{"formula": "Ag2CuAsS4", "sg": "Pmn21", "xc": "r2SCAN", "volume [Å³ per atom]": 20.9}
{"formula": "Ni2Ta6C3S6", "sg": "P-3m1, no. 164", "case": "compare: mixture", "xc": "PBEsol against the same mixture", "energy in PBEsol above the mixture of its competing phases [meV per atom]": -13}